First-principles data

Formula, Symmetry, Method, Result, observed
ZrSiCSn, "P3m1, No. 156", DFT-PBEsol, "near-Fermi-level density of states (DOS, window half-width ≈ 0.2 eV) 0.546 states/eV per atom; avg. Fermi velocity v_F 2.678 10⁵ m/s", -
Hf2Ta2C3N, "Pmmm, No. 47", DFT (r2SCAN), "near-Fermi-level density of states (DOS, window half-width ≈ 0.2 eV) 0.207 states/eV per atom", -
SnPb5Se6, "P-31m, No. 162", DFT (r2SCAN), minimum optical phonon frequency ω_min at the Γ point (imaginary modes negative) -65.61 cm^-1, -
wurtzite SiC, -, B1WC, theoretical smallest valence-to-conduction band gap at the same k-point 5.055 eV, "SiC (cubic, F-43m): smallest direct gap = 6.0 eV (300 K)"
Y2Si2S7, "C2/m, No. 12", DFT (r2SCAN), direction-averaged hole mass m_h (harmonic mean) 0.973 m_0, -
InZn2, "R-3m, No. 166", r2SCAN+SOC, "near-Fermi-level density of states (DOS, window half-width ≈ 0.2 eV) 0.343 states/eV per atom; avg. Fermi velocity v_F 11.93 10⁵ m/s", -
Ba3Y4O9, R3, SevenNet-l3i5 (machine-learned potential), E_f -3.17 eV atom⁻¹, -
KAg3SnSe4, "P-43m, No. 215", r2SCAN+D3(BJ)-ATM, theoretical bandgap 1.30 eV, -